First-principles data

Crystal  Space group  System  Functional  Result
HfCa2O4  Pbam  -  r2SCAN  shear modulus 76 GPa; Young's modulus 192 GPa
In3AgP2Te2  Cm  -  HSE06  theoretical least direct gap 0.12 eV; theoretical band gap with spin-orbit coupling 0.06 eV
HgLa3O2  P-3m1  -  r2SCAN  formation energy -2.10 eV per atom
LiLaPd2  Pmmn  neutral Pd vacancy  r2SCAN  change of the net moment by a vacancy 0.00 μB
In3Rh(101) surface  P42/mnm  -  RPBE  surface energy 0.65 J/m²
MnZrSi2(101) surface  Immm  -  r2SCAN  work function 3.36 eV
In3Ca5  I4/mcm  -  r2SCAN, with faces that a learned potential relaxed and DFT didn't  formation energy of a 5 nm particle, from slabs that a learned potential relaxed and DFT didn't -0.291 eV per atom
AlNaSe2  I4/mcm  -  r2SCAN  density 3.73 g/cm³; energy above competing phases 24 meV/atom; cohesive energy 3.64 eV/atom
PdGd  Pm-3m  -  r2SCAN  bulk modulus 93 GPa
La2Ni4GeSb3  P4mm  (111) surface, no spin  r2SCAN  surface energy 0.95 J/m²
SnTlS3  P-1  -  r2SCAN+rVV10  formation energy -0.44 eV per atom
PtAg2F6  R-3  -  r2SCAN+D4  volume 13.8 Å³ per atom
ZnMg4Se5  R3m  neutral Mg vacancy (VMg)  r2SCAN  change of the net moment by a vacancy 0.00 μB
BeTi3P2  Pnma  -  r2SCAN  density 4.50 g/cm³; energy above competing phases -3 meV/atom; cohesive energy 5.19 eV/atom; states at Fermi level 0.35 per eV per atom
TiFeSr3O7  I4mm  -  r2SCAN  bulk modulus 146 GPa
Sn3Mg  Pm-3m  -  r2SCAN+rVV10  volume 25.1 Å³ per atom